monoclinic B₄N₃P (Cm), shear strain of +2.4% between the [010] and [100] directions by GGA-PBE (remark: doubtful) -> CBM effective mass 0.45 m₀
rhombohedral SmFe₂Ni (R3̄m) by GGA-PBE -> unit cell dimension a 5.041 Å, length of lattice vector c 25.38 Å
ordered Sn₀.₅Ge₀.₅Se₀.₅Te₀.₅, ultrathin sheet, uniaxially strained by -0.8% along a shortest lattice vector by HSE06@PBE -> theoretical bandgap 0.79 eV
Ca3SiO (Imma), +2% biaxial strain in the (001) plane by GGA-PBE -> first-shell Ca bond distance (max.) 2.426 Å, out-of-plane strain normal to (001) -0.932 %
tetragonal BiOBr (P4/nmm), +0.8% biaxial strain in the (001) plane by PBE+D3(BJ) (remark: without LO-TO splitting) -> highest phonon wavenumber at q = 0 (without LO–TO splitting) 444 cm⁻¹
trigonal KAgBr₂ (P3̄m1), (0001)-plane biaxial strain: -1.5% by r2SCAN meta-GGA -> theoretical bandgap 2.86 eV
rhombohedral ordered Ge₀.₇₅Si₀.₂₅ (R3m), shear strain of +3.6% between the [0001] and [112̄0] directions by PET-OMat-S (machine-learned potential) (remark: without LO-TO splitting) -> highest phonon wavenumber at q = 0 (without LO–TO splitting) 385 cm⁻¹
HP3-silicon disulfide, (001)-plane biaxial strain: -0.75% by GW (G0W0@PBE) -> theoretical bandgap 4.01 eV
hexagonal ordered Hf₀.₅Zr₀.₅N (P6̄m2), uniaxially strained by +3.6% along [0001] by r2SCAN meta-GGA -> electronic DOS in a window of about ±0.2 eV centered on the Fermi energy 0.313 states/eV per atom
rhombohedral MgSO (R3m), (0001)-plane biaxial strain: +0.8% by GGA-PBEsol -> average volume per atom 14.6 Å^3/atom
AgCu2In (F-43m), at 4 GPa by r2SCAN+SOC -> electronic DOS in a window of about ±0.2 eV centered on the Fermi energy 0.251 states/eV per atom, mean Fermi speed 13.48 10⁵ m/s
monoclinic Sc₅In₂N₇ (C2/m), C2/m configuration, 38% heteroatomic pairs by GGA-PBE (remark: without LO-TO splitting) -> highest phonon wavenumber at q = 0 (without LO–TO splitting) 602 cm⁻¹